Formula & Space group & Case & Functional & Remark & Result \\
\hline
HZO & Pc, No. 7 & C–Y complex (C(O)–Y(Hf)), polar ortho. phase, Hf and Zr (001) planes stacked alternately, O site of coordination number 3, net charge +1, C1 defect symmetry & HSE06 at r2SCAN's lattice & - & interatomic distance d_C–O from the defect C, averaged over 2 adjacent O atoms 1.482 Å \\
amorphous indium gallium zinc oxide with an atomic ratio of In:Ga:Zn = 1:4:1 & - & Ga atom (bonded to 4 O; 3.60 Å from the defect) at an O vacancy (charge +2; the missing O was bonded to 3 Ga; nearest metals Ga at 1.7 Å, Ga at 2.3 Å, Ga at 2.3 Å, Ga at 3.4 Å and Ga at 3.6 Å) & r²SCAN & such values missed their lab check; a learned potential made the glass & C_Q(⁷¹Ga) 29.4 MHz; electric field gradient asymmetry parameter 0.79 \\
aluminum nitride & - & C–Ca complex (C(N)–Ca(Al)), most stable geometry for each charge state & HSE & the pair may not be bound; not checked against measurements & change in charged-state formation energy at EF = VBM, q = -2, hydrostatic ΔV/V = -1.5% 338 meV; change in charged-state formation energy at EF = VBM, q = -2, hydrostatic ΔV/V = +1.5% -338 meV; ΔE_form (-2% biaxial strain, (001) plane, q = -2, EF at VBM) 1295 meV; ΔE_form (+2% biaxial strain, (001) plane, q = -2, EF at VBM) -1342 meV; change in defect formation energy at -1% strain under uniaxial stress along [100] for charge state -2, most favorable orientation, Fermi level at the VBM 238 meV; change in defect formation energy at +1% strain under uniaxial stress along [100] for charge state -2, most favorable orientation, Fermi level at the VBM -246 meV \\
complex ion [Ti(NH3)(H2O)6]⁴⁺ dissolved in water & - & seven-coordinate capped trigonal prismatic, singlet & ωB97M-V/SMD//B3LYP-D4 with 12 explicit outer waters & - & total IAO charge on the outer water molecules 1.25 e \\
Ge(100)-(2×1), with one H on each dimer atom, after adsorbing 6.3 O per nm² & - & 1.28 nm² cell & r2SCAN+rVV10 & a rebuilt layer, which a real surface needn't reach; this method missed its lab check on level shifts & HOMO level of the slab's upper half relative to vacuum -5.33 eV; conduction band edge of the slab's upper half on the absolute (vacuum) scale -4.10 eV \\
amorphous indium gallium zinc oxide with an atomic ratio of In:Ga:Zn = 4:1:1 & - & O atom (bonded to 3 In and 1 Ga at 1.89 to 2.40 Å), no defects, quench #6 & r2SCAN with semicore states & such values missed their lab check; a learned potential made the glass & ¹⁷O QCC (C_Q) -5.48 MHz \\
rhombohedral Sb2Te3 & R-3m & Co on Sb's site, in the growth that favours it most, with chemical potentials relative to the elements of -0.37 eV for Co and -0.14 eV for Sb & r2SCAN+rVV10 with HSE06 band edges & an unsure finite-size correction; not checked against measurements & defect formation energy at the valence band maximum (q = -1) 1.02 eV; defect formation energy at the valence band maximum (q = -2) 1.19 eV; defect formation enthalpy with the Fermi energy at midgap 0.76 eV \\
I adatom on Br-precovered, Si-terminated TaSi2(10-12) (7.9 Br/nm²) & - & cell cross-section 1.53 nm^2 & rev-vdW-DF2 & the surface itself rearranges; the layer rearranges into a higher form than its reference, and a lower one may exist; an adsorbed state may be short-lived; the layer has a lower arrangement that the search missed; may include a further rebuilding of the surface & net Bader charge of the adsorbate -0.33 e; ΔΦ (after minus before adsorption) -0.22 eV; harmonic ν_max of the adsorbate 135 cm-1 \\
bare Cu(111) & - & N atom (bonded to 2 C and Si, and to Cu of the surface) of intact adsorbed trimethyl(pyrrolidino)silane, coverage 0.67 per nm² & r2SCAN+rVV10 & - & minimum N–C bond length 1.50 Å; longest N-C bond distance 1.51 Å; bonded N–Si distance 1.79 Å; d(N–Cu_surf) 2.36 Å; height z (z = 0 at the top heavy atom of the adsorbate-free surface) 2.6 Å \\
a-InZnO (In:Zn = 2:1) & - & O atom (bonded to 4 In and 1 Zn; to 3 In and 1 Zn without the defect; 2.90 Å from the defect) at an O vacancy with one H 3.8 Å away (charge -1; as H on metal; the missing O was bonded to 3 In and 1 Zn; the metals nearest to the vacant site are Zn at 1.8 Å, In at 1.8 Å, In at 2.2 Å, Zn at 2.9 Å and In at 3.2 Å) & LAK on r2SCAN geometries & such values missed their lab check; a learned potential made the glass; it may ionize in a larger cell; metals trap two of the electrons, and in HSE06 such forms are almost never as stable as charge +1 & ¹⁷O QCC (C_Q) -1.85 MHz \\
polar o-phase (Pca21) HfO2 (011) film with 8 layers of metal ions and vacuum on both sides & - & polar c axis, 3 O adsorbed as peroxide per 37 Å² cell on each surface & LDA on r2SCAN+rVV10 geometries & not checked against measurements; includes the effect of the field from its faces' net charge; the bare film is only metastable & surface peroxide formation energy E_f per extra O atom (bare slab reference, O2 reservoir, negative if favorable) 0.053 eV \\
the reaction RhCl3* + B* → RhCl2* + BCl* on Rh(111) precovered with 23.8 B per nm² & - & 1.01 nm² cell & r2SCAN+rVV10//rev-vdW-DF2 & the same calculation in rev-vdW-DF2 missed its lab check on clean surfaces' barriers; the layer has a lower arrangement that the search missed; the barrier may be too high, as the path starts above the reactants' lowest state; the surface itself rearranges; the layer rearranges into a lower form than its reference; the slab's lower magnetic state isn't used; the clean surface's value is doubtful & transition-state energy relative to that on the clean surface, both referenced to the gas phase -0.05 eV \\
regular silicon–oxygen bond near the interface of SiO2 on GaN(1-100) & - & 1.3 Å into the amorphous SiO2 from interface 1, total charge 0, reaction: Si-O + H2O → Si-OH + H-O & HSE & one path at one site in one model; the bonds that change differ from those named; may include a change elsewhere in the stack; not checked against measurements & activation barrier in the forward direction 2.14 eV; reverse reaction barrier 2.47 eV; reaction energy (negative = exothermic) -0.33 eV \\
amorphous In-Ga-Zn oxide (In:Ga:Zn = 3:2:1) & - & O atom (bonded to 2 In and 2 Ga; 3.96 Å from the defect) at an O vacancy holding one H (charge -1; as H on metal; the missing O was bonded to 2 In and 1 Ga; nearest metals In at 1.9 Å, In at 2.1 Å, Ga at 2.4 Å, Ga at 3.3 Å and Ga at 3.4 Å) & r²SCAN & such values missed their lab check; a learned potential made the glass; it may ionize in a larger cell; metals trap two of the electrons, and in HSE06 such forms are almost never as stable as charge +1 & ¹⁷O QCC (C_Q) 2.23 MHz; electric field gradient asymmetry parameter 0.56 \\
loss of one H atom from adsorbed CH3CNCH2 to the Co/Si-terminated CoSi2(110) surface, leaving CH3CNCH* and H* & - & - & harmonic transition-state theory on RPBE//rev-vdW-DF2 & - & 200 °C forward rate constant, log10(k/s⁻¹) 3.0; 300 °C forward rate constant, log10(k/s⁻¹) 4.8; 400 °C forward rate constant, log10(k/s⁻¹) 6.0; 300 °C reverse rate constant per site at unit coverages, log10(k/s⁻¹) 7.6 \\
glassy Ga2O3 & - & O atom (bonded to 4 Ga; 3.87 Å from the defect) at an O vacancy (charge +2; the missing O was bonded to 3 Ga; nearest metals Ga at 1.6 Å, Ga at 2.1 Å, Ga at 2.2 Å, Ga at 3.1 Å and Ga at 3.3 Å) & HSE06 on r2SCAN geometries & such values missed their lab check; a learned potential made the glass; includes a lasting rearrangement of the glass & ¹⁷O QCC (C_Q) 3.89 MHz \\
cubic boron nitride & - & Ni on the B site (Ni(B)), charge -1, spin 1, about Cs symmetry, nucleus: Ni with 4 N at 1.81 to 1.82 Å, part of the defect and with the most spin & HSE & transition-metal guests' couplings missed their lab check; much of the isotropic part may be the PAW potential's error; the orbital term is left out, and may be large & A_iso(⁶¹Ni) 41.9 MHz \\
molybdenum thermal ALD on Mo(110), precursor MoO2Br2, second reactant HI, third reactant H2 & - & doses: 10 Pa for 2 s then 100 Pa for 10 s then 100 Pa for 10 s, with 5 s purges & a mean-field microkinetic model on rev-vdW-DF2 (worse than guessing on published processes) & this model missed its lab check; saturation is unsure, as dense layers rebuild the surface; no growth of Mo, with solid MoO2 favoured; that may be false, as this functional puts deposition too far uphill & net Mo deposition per ALD cycle at 300 °C 0.00 atoms/nm² \\
titanium trialuminide & I4/mmm, No. 139 & one P atom captured by the Al monovacancy, lowest-energy Al site, P coordinated by 4 Ti and 8 Al, vacancy formation energy included, P from PH3 releasing H2, Al referenced to the pure element & r2SCAN+rVV10 on rescaled r2SCAN geometries & not checked against measurements & energy of solution ΔE_sol (ZPE not included) -0.67 eV; dissolution energy with r2SCAN zero-point correction -0.86 eV \\
the reaction SiH4* → SiH3* + H* on Ni/Si-terminated NiSi(111) precovered with 1.9 dmap per nm² & - & 1.54 nm² cell, dmap: 1-dimethylamino-2-propoxide & RPBE//rev-vdW-DF2 & the layer has a lower arrangement that the search missed; it binds differently on the clean surface; the clean surface's cell may differ in width; the clean surface's value is doubtful & transition-state energy relative to that on the clean surface, both referenced to the gas phase 0.40 eV \\
copper(I) oxide & Pn-3m, No. 224 & Ag interstitial (Ag(i)) & r²SCAN & - & dNN(Ag–Cu) at q = +1 2.44 Å \\
bare Ir(111) & - & band of the bend of CH bonded to two C, Ir and Pt (mixed with the C-C stretch of CH bonded to two C and Pt; C-C stretch of CH2 bonded to C and Ir; the 3rd highest in wavenumber of 5 such; one mode per cell) at the reacting site after the step Pt(MeCp)Me3 → C9H15Pt* + H* (Pt(MeCp)Me3 dissociates at a C-H bond of the ring's methyl), 1.0 nm² cell & r2SCAN+rVV10 & the product may have lower forms & share of the assigned vibration in the band 42 % \\
reaction Cu(hfac)(cod)* → Cu(cyclo[CCH2CH2CHCHCH2CH2CH])(hfac)* + H* on Al-terminated θ-CuAl2(001) precovered with 21.9 Cu per nm² & - & 1.83 nm² cell, cod: 1,5-cyclooctadiene, hfac: hexafluoroacetylacetonate & harmonic transition-state theory on RPBE//rev-vdW-DF2 & the surface itself rearranges; counts from the reactant's rearranged layer; the layer is metastable; may be too fast, as any rise to the separated fragments isn't counted & log10 of the reactive sticking probability at 300 °C -15.2 \\
aluminum & Fm-3m, No. 225 & randomly distributed In_Al substitutional defects, concentration of 5.8 per 100 host sites & GGA-PBEsol & - & atomic RMSD from ideal lattice sites 0.08 Å; maximum principal strain relative to the perfect crystal at equal volume, in any cell, ±2 percentage points 0.3 % \\
amorphous indium gallium zinc oxide with an atomic ratio of In:Ga:Zn = 2:1:3 & - & O atom (bonded to 2 In and 2 Zn; 3.04 Å from the defect) at an O vacancy (charge +2; the missing O was bonded to 2 In and 1 Zn; nearest metals In at 2.3 Å, In at 2.5 Å, Zn at 2.8 Å, Ga at 2.9 Å and Ga at 3.0 Å) & LAK on r2SCAN geometries & such values missed their lab check; a learned potential made the glass & ¹⁷O QCC (C_Q) 3.62 MHz \\
amorphous indium gallium zinc oxide with an atomic ratio of In:Ga:Zn = 5:1:6 & - & metal atom (of those within 4 Å) whose 1s level changes most at interstitial H (charge +1) & HSE06 ΔSCF on r2SCAN geometries & not checked against measurements; a learned potential made the glass; without the cell's charged background, about 0.2 eV higher per unit of positive charge; some sites include a lasting rearrangement of the glass & In 3d XPS binding-energy shift from the element's average in the defect-free film (mean over 13 In-occupied sites) 0.41 eV; minimum In 3d core-level shift (CLS) across 13 In sites, referenced to the mean In binding energy in the defect-free film -0.07 eV; shift in In 3d core-electron binding energy (ΔCEBE) from the In average of the film without defects, maximum of 13 indium sites 1.00 eV \\
a-SiO2 (normal density, bond-switching model) & - & reaction Si-O + HCl → Si-Cl + H-O of one molecule with one Si-O bond, for one 1.64 Å Si–O bond chosen for its low-energy transition state, attacked Si coordinated by 4 O, leaving O by 2 Si, Si–O–Si angle 113° & transition-state theory on r2SCAN+rVV10 & not checked against measurements; the glass is a bond-switching model; rough, as the saddle's unstable mode wasn't resolved; no tunnelling or back reaction & log₁₀(k0/s⁻¹) at 900 °C, with the zero-point term absorbed into the prefactor k0 11.9 \\
bixbyite indium(III) oxide & - & Cd on the In site (Cd(In)), q = 0, S = 1/2, 6-fold coordinated In site with a mean O–In distance of 2.19 Å, approximate C2 symmetry & PBEsol on HSE06 geometries & - & total cadmium spin population 0.10 electrons; total indium spin population -0.01 electrons; total oxygen spin population 0.91 electrons \\
hafnium silicate & I41/amd, No. 141 & La–La complex (La(Hf)–La(Hf)), charge -1, spin 1/2, about C2h symmetry, nucleus: La with 8 O at 2.27 to 2.50 Å, part of the defect, 2.33 Å from the atom with the most spin, mean of 2 alike & PBEsol on HSE06 geometries & the isotropic part lacks core polarization & isotropic part of the ¹³⁹La hyperfine tensor -23.1 MHz; anisotropic HF constant b of ¹³⁹La (defined by A∥ = a + 2b) 46.7 MHz \\
a-GaZnO (Ga:Zn = 5:1) & - & Ga atom (bonded to 4 O; 3.82 Å from the defect) at an O vacancy holding two H (charge 0; as two H on metals; the missing O was bonded to 2 Ga and 1 Zn; nearest metals Ga at 1.7 Å, Ga at 1.9 Å, Zn at 2.0 Å, Ga at 3.0 Å and Ga at 3.2 Å) & r²SCAN & not checked against measurements; a learned potential made the glass; with the core hole its sign may differ & ΔEB(Ga 1s, initial state) with respect to the pristine-film Ga average -0.34 eV; Ga 1s binding energy shift in the initial-state approximation, relative to the same atom without the defect -0.07 eV \\
substitutional Cu on the Ru site at the Σ5(210)[001] symmetric tilt grain boundary of CsCl-type RuAl & - & segregant areal density 0.84 nm^-2 & PBEsol + Landauer transport & the same calculation in r2SCAN missed its lab check on pure metals' clean boundaries; the solute hardly binds there; the solute's site lies off the boundary plane; may not be converged & segregation-induced change in GB specific resistance 0.11 fΩ m²; resistance-area product 1.81 fΩ m²; electron reflection coefficient R (mean) 70.8 %; ballistic Landauer conductance per unit area 0.3909 ×10¹⁵ S/m² \\
reaction Al(C2H5)3* → Al(C2H5)2* + C2H5* on the Al/Rh termination of RhAl(110) precovered by PF3 at 3.0 per nm² & - & cell cross-section 1.01 nm^2 & harmonic transition-state theory on rev-vdW-DF2 & this method missed its lab check on clean surfaces' barriers; a bond is so stretched that an adsorbate may be little more than its pieces; the layer rearranges into a higher form than its reference, and a lower one may exist; an adsorbed state may be short-lived; it may split as it lands; may be too fast, as any rise to the separated fragments isn't counted & 200 °C forward rate constant, log10(k/s⁻¹) 10.3; 300 °C forward rate constant, log10(k/s⁻¹) 10.6; 400 °C forward rate constant, log10(k/s⁻¹) 10.9 \\